First-principles data

At the DFT-LDA level, a slab cut parallel to the (110) plane of Sc₂PtPd (approximately 9 Å thick, with Li on the outermost Pd sites) shows a work function φ of 3.78 eV.
At the DFT (r2SCAN) level, a slab cut parallel to the (110) plane of CoPtCuAl₅ (roughly 8 angstroms thick) (remark: doubtful) shows a work function φ of 4.73 eV.
According to HISS, a (11-20) slab of Ti₄AlC₂S [No. 187] (6.2 Å thick film) has a work function φ of 3.52 eV.
According to DFT (r2SCAN), a (110) slab of MoNi₂Al [No. 123] (7.6 Å thick film) has a work function φ of 4.53 eV.
According to DFT (PBEsol), a (001) slab of TiTa₅W₆ [No. 71] (20.3 Å thick film) has a work function φ of 4.88 eV.
At the HISS level, the (110) surface of IrCoPtAl [P4mm] (5.9 Å film) shows a work function φ of 4.82 eV.
At the HISS level, the (101) surface of Y3CuZn2 [P4/mmm] (6.6 Å film) shows a work function φ of 3.74 eV.
According to hybrid DFT (HSE06), a (110) slab of Sc₄Zr [No. 87] (15.2 Å thick film) has a work function φ of 2.97 eV.
At the GAM level, a (10-11) slab of W₄Ni₉ [No. 166] (11.8 Å thick film) shows a work function φ of 4.50 eV.
At the HSE12s level, a (110) slab of Zr₂PdAl [No. 123] (8.5 Å thick film) shows a work function φ of 3.79 eV.
According to hybrid DFT (HSE06), a (110) slab of Mn₃Co₅Ni₂ [No. 123] (5.2 Å thick film) (remark: not the ground state) has a work function φ of 4.14 eV.
According to HISS, a (100) slab of Pd₂Au₅Ag₂ [No. 12] (8.5 Å thick film) (remark: doubtful) has a work function φ of 4.79 eV.
According to DFT (PBEsol), a (110) slab of PtGe₂ [No. 225] (10.6 Å thick film) has a work function φ of 4.76 eV.
According to DFT (PBEsol), a (110) slab of Y₅CuTe₄ [No. 87] (13.4 Å thick film) has a work function φ of 3.47 eV.
At the DFT (PBEsol) level, a (010) slab of Ca₂CrSbO₆ [No. 14] (11.0 Å thick film) shows a work function φ of 4.49 eV.
At the PBEsol+SOC level, the (100) surface of Sr2CoOsO6 [I4/m] (5.5 Å film) (remark: doubtful) shows a work function φ of 4.00 eV.